Calculated properties

At the hybrid DFT (HSE06) level, a (0 0 1)-oriented surface of YNiAl₃ in Pnma (15.8-Å-thick slab) shows an average DOS within approximately ±0.2 eV of the Fermi level of 0.329 states/eV per atom.

According to HISS, a (101̄0)-oriented surface of HfZr₂Ru₃ in P3̄m1 (3.9-Å-thick slab) has an average DOS within approximately ±0.2 eV of the Fermi level of 0.613 states/eV per atom.

At the BEEF-vdW level, a (101̄0)-oriented film of MgIn₂As₂ (roughly 10 angstroms thick, using the ordered phase's crystallographic axes) (remark: doubtful) shows an average DOS within approximately ±0.2 eV of the Fermi level of 0.615 states/eV per atom.

According to DFT (r2SCAN), plutonium monosilicide in Pnma has an average DOS within approximately ±0.2 eV of the Fermi level of 0.757 states/eV per atom, a degree of spin polarisation around EF of 51.16 % and a largest single-site spin moment (m_max) of 5.320 μ_B.

According to DFT (r2SCAN), a (101)-oriented film of VCr₄Al (~8 Å thick) (remark: doubtful) has an average DOS within approximately ±0.2 eV of the Fermi level of 0.656 states/eV per atom, a degree of spin polarisation around EF of 25.30 % and a largest single-site spin moment (m_max) of 3.629 μ_B.

At the hybrid DFT (HSE06) level, the (10-10) surface of TaMo5 in P-3m1 (7.7 Å film) shows an average DOS within approximately ±0.2 eV of the Fermi level of 0.621 states/eV per atom.

At the HISS level, a (1 0 0)-oriented surface of TiTa₂W₂Mo₄ in C2/m (19.2-Å-thick slab) shows an average DOS within approximately ±0.2 eV of the Fermi level of 0.491 states/eV per atom.

According to DFT (LDA), a (1 1 0)-oriented surface of Ba₅Ga in P4/mmm (5.8-Å-thick slab) has an average DOS within approximately ±0.2 eV of the Fermi level of 1.220 states/eV per atom.

At the PBEsol+D3(BJ) level, a sheet of AgSb2Te4 in R-3m (1 layer) shows an average DOS within approximately ±0.2 eV of the Fermi level of 0.466 states/eV per atom.

According to hybrid DFT (HSE06), a (100) film of NiS2 (about 9 Å thick, with Se for the outermost S) has an average DOS within approximately ±0.2 eV of the Fermi level of 0.472 states/eV per atom.

At the DFT-PBEsol level, ScMoO₂ in R3̄m shows an average DOS within approximately ±0.2 eV of the Fermi level of 0.470 states/eV per atom, a mean Fermi speed of 4.794 10⁵ m/s, a G_VRH of 86.02 GPa, a VRH-averaged elastic modulus E of 224.9 GPa, a C11 of 245.2 GPa and a C12 of 128.1 GPa.

According to DFT-PBEsol, a (0 1 0)-oriented surface of Hf₃NbCN₂ in Imm2 (9.0-Å-thick slab) has an average DOS within approximately ±0.2 eV of the Fermi level of 0.526 states/eV per atom.

At the DFT (r2SCAN) level, a (112̄0)-oriented surface of RuCo₃Cu in R3m (3.8-Å-thick slab) shows an average DOS within approximately ±0.2 eV of the Fermi level of 0.832 states/eV per atom, a degree of spin polarisation around EF of -45.31 % and a largest single-site spin moment (m_max) of 2.008 μ_B.

At the DFT-PBEsol level, a (0 0 1)-oriented surface of Fe₂Co in Fmmm (5.9-Å-thick slab) shows an average DOS within approximately ±0.2 eV of the Fermi level of 1.018 states/eV per atom, a degree of spin polarisation around EF of -61.85 % and a largest single-site spin moment (m_max) of 2.645 μ_B.

At the TASK level, a (1 0 0)-oriented surface of MnAu₂Ag in I4̄m2 (8.0-Å-thick slab) (remark: doubtful) shows an average DOS within approximately ±0.2 eV of the Fermi level of 0.351 states/eV per atom and a degree of spin polarisation around EF of -31.10 %.

According to DFT (r2SCAN), the (010) surface of Zr5FePt2 in Pbam (10.3 Å film) has an average DOS within approximately ±0.2 eV of the Fermi level of 0.868 states/eV per atom.